We ran r2SCAN+rVV10//rev-vdW-DF2 on CH4* → CH3* + H* on Cl-precovered, Si-terminated NbSi2(10-12) (3.9 Cl/nm²) (1.53 nm² cell) (remark: the same calculation in rev-vdW-DF2 missed its lab check on clean surfaces' barriers) and found that its forward activation barrier from the adsorbed reactant is 1.51 eV, its E_TS − E(separately adsorbed products) is 1.69 eV, its transition-state energy relative to the gas-phase reactant is 1.35 eV and its ΔΔE_TS (covered − clean, each vs. gas phase) is 0.50 eV.

When gaseous Ti(GeH3)(NMe2)3 (name: tris(dimethylamido)(germyl)titanium) is calculated with binary-encounter-Bethe (BEB) theory on G0W0 levels//ωB97X-D3(BJ) (remark: not checked against measurements), the k_iz (Maxwellian, T_e = 2 eV) is 1.6e-15 m³/s, the k_iz (Maxwellian, T_e = 3 eV) is 1e-14 m³/s, the k_iz (Maxwellian, T_e = 5 eV) is 5.8e-14 m³/s and the k_iz (Maxwellian, T_e = 10 eV) is 2.7e-13 m³/s.

We ran transition-state theory with Eckart tunneling on ωB97M-V//ωB97X-D3(BJ) on the gas-phase proton-transfer reaction Ta(CH3O)4(OH) + H2O → Ta(CH3O)3(OH)2 + CH3OH (remark: this method missed its lab check on rates; overstated, as the saddle lies below the reactants) and found that its log10 k_HPL at 100 °C (k in cm³/molecule/s) is -12.3, its log10 k_HPL at 200 °C (k in cm³/molecule/s) is -12.6, its log10 k_HPL at 300 °C (k in cm³/molecule/s) is -12.8 and its log10 k_HPL at 400 °C (k in cm³/molecule/s) is -12.8.

We ran B3LYP-D4/C-PCM on the second transition state in the aqueous cleavage of the Si-Si bond of Si(SiH3)2F-SiH3 (a cluster model of silicon) by HF with H3O⁺ (3 further explicit waters, etchant at 1 mol/L, its parts already together, associative path; at this point: Si-Si breaks and 3 H transfers) and found that its d(Si–Si) for the bond to the leaving group is 3.942 angstrom and its modulus of the imaginary frequency ω_i is 80 cm-1.

When the reaction O-H* + InMe3 → O-InMe2* + CH4 (first ligand exchange) on hydroxylated hexagonal La2O3(0001), with 10.0 OH per nm² (1.20 nm² cell) is calculated with transition-state theory on RPBE//r2SCAN+rVV10 (remark: r2SCAN+rVV10 missed its lab check on barriers), the log10 k (s⁻¹) for barrier crossing from the adsorbed state, 400 °C is 5.4.

We ran HSE on the C_{O}–F_{O} center in monoclinic zirconia (charge 0, spin 1/2, on the O site with 4 Zr at a mean 2.21 Å and the O site with 3 Zr at a mean 2.09 Å, about C1 symmetry, nucleus: O with 4 Zr at 2.15 to 2.30 Å, 2.59 Å from the atom with the most spin) (remark: this charge is never the stable one) and found that its isotropic hyperfine interaction with the oxygen-17 nucleus is -22.2 MHz, its ¹⁷O dipolar hyperfine coupling T (A∥ = a_iso + 2T) is -9.45 MHz, its ¹⁷O quadrupolar coupling constant C_Q is -1.06 MHz, its EFG asymmetry parameter η is 0.33, its atomic spin population (Voronoi partitioning) is 0.061 electrons and its integrated s spin density inside the atomic PAW sphere is 0.003 electrons.

When a surface Ta atom (bonded to 10 Ta, and to O and C of the adsorbate; 0.1 Å above the adsorbate-free surface's top heavy atom; one of 5 alike) beside the adsorbed product of the step W(CO)5* → W(CO)4* + CO* (earlier: W(CO)6 dissociates at its bond to CO) on bare Ta(110) (coverage 0.81 per nm²) is calculated with r2SCAN+rVV10 (remark: the product may have lower forms), the min. Ta-Ta bond distance is 2.78 angstrom, the longest Ta–Ta bond is 3.39 angstrom, the length of the Ta-O bond to the adsorbed species is 2.17 angstrom and the length of the Ta-C bond to the adsorbed species is 2.45 angstrom.

When the adsorbed product of the step O-H* + O-SnCl3* → (O)2SnCl2* + HCl (earlier: SnCl4 binds at O-H and loses Cl as HCl) on OH-terminated amorphous SiO2 (4.1 OH nm⁻²) (coverage 0.69 per nm²) is calculated with r2SCAN on r2SCAN+rVV10 geometries (remark: one small patch, and a learned potential made the glass; the surface is metastable, as it has a lower form; the product may have lower forms), the vacuum-level shift upon adsorption (vs. the adsorbate-free surface) is 0.04 eV.

We ran HISS on In_Al point defect close to the interface of amorphous Al2O3 on amorphous InGa3Zn2O8 (0.1 Å into the amorphous InGa3Zn2O8 from interface 1, at a site bonded to 5 O) (remark: one site in one model; shallow levels aren't counted) and found that its lowest-formation-energy charge state across the whole amorphous InGa3Zn2O8 band gap is 0.00 e.

When the Nb_{Hf}–Sr_{Hf} center in monoclinic hafnium oxide in P21/c, No. 14 (in its lowest form at each charge) is calculated with r²SCAN (remark: the supercell may bias an open shell's anisotropy; not checked against measurements), the lowest diagonal component of the elastic dipole tensor in its principal axes, for charge state -2 and a Fermi level at the valence band edge (positive if it swells the crystal) is 10.0 eV, the median eigenvalue of P_ij for q = -2 and E_F = E_v (positive = lattice expansion) is 15.8 eV and the largest principal value of the elastic dipole tensor in charge state -2 with the Fermi level at the VBM (positive for lattice expansion) is 24.1 eV.

When the reaction S(g) → S(surface) on initially clean Rh(100) after adsorption of 13.9 S atoms per nm² (1.15 nm² cell) is calculated with RPBE//r2SCAN+rVV10 (remark: r2SCAN+rVV10 missed its lab check; a rebuilt layer, which a real surface needn't reach; r2SCAN+rVV10's magnetism here may be an artefact), the integral reaction energy at this coverage, averaged from zero coverage is -4.09 eV.

When Hf0.5Zr0.5O2 (polar orthorhombic Pca2₁) doped with Ba on 3.12% of the cation sublattice and charge-balanced by vacancies on 1.56% of O sites ((001) film at +1% biaxial strain, one quasi-random Zr16Hf15BaO63 cell, uniform polarization reversal with oxygen crossing the cation planes, through Pbcm) is calculated with HSE06 on r2SCAN+rVV10 geometries (remark: not checked against measurements), the transition-state energy for polarization switching, relative to the initial polar state is 179.3 meV per formula unit.